Calculated properties

Compound & System & Method & Remark & Overall reaction energy, normalized per atom removed [eV] \\
\hline
fluorinated monoclinic HfO2(-111), with 18.3 F per nm² & reaction Hf* + 4 F* + 2 Zn(C2H5)2(g) → Hf vacancy + HfF2(C2H5)2(g) + 2 ZnF(C2H5)(g) at a top Hf atom (originally bonded to 6 F; already out on the surface, 6.3 Å from its lattice site), in a rebuilt form of the surface, 1.31 nm² cell & r2SCAN+rVV10 & this method missed its lab check on which materials etch; the surface has many rebuilt forms, and lower ones may exist; the surface is metastable, as it has a lower form & 4.81 \\